Computed values

r²SCAN+U predicts that NiTe6O13 (R-3) has an electron mass (in the ab plane) of 4.4 m_e and an electron mass (along c) of 8.4 m_e.
r2SCAN gives Cu2MgSiSe2S2 (C2) an electron mass (along b) of 0.22 m_e, an electron mass (at 19° from c) of 0.23 m_e and an electron mass (at 19° from the normal to the bc plane) of 0.25 m_e.
r²SCAN+rVV10 predicts that K2Dy2NpSe6 (C2/m) has an electron mass (along b) of 2.2 m_e and an electron mass (along a) of 5.5 m_e.
r2SCAN gives Nd4Si3S12 (R3c) an electron mass (in the ab plane) of 12 m_e and an electron mass (along c) of 0.67 m_e.